Simulation summary

Crystal & Symmetry & System & Functional & Remark & Maximum zone-center phonon frequency (no LO-TO splitting) [cm^-1] \\
\hline
B2 RuTi & Pm$\bar{3}$m, #221 & (110)-plane biaxial strain: +3% & r²SCAN & without LO-TO splitting & 222 \\